Calculations on the reaction dmbd* + O* → CH3C(CH)C(CH2)CH3* + OH* on Ru(0001) (dmbd: 2,3-dimethylbutadiene) with optB88-vdW//rev-vdW-DF2 (remark: not checked against measurements) yield a reaction energy (each species adsorbed separately) of 0.32 eV.
Calculations on the etch step *MoO2 + *F → MoO2F(g) (the Mo is an adatom, and takes F from the terrace) on F-covered Mo(110) (0.9 F atoms per nm² on the terrace) (lateral cell area of 1.12 nm²) with r2SCAN+rVV10 (remark: not checked against measurements; the open-shell product is less sure) yield a reaction energy (to the separated products) of 5.66 eV, a desorption energy of the gaseous product of 5.25 eV and a desorption energy of the gaseous product (from its lowest adsorbed form found) of 5.70 eV.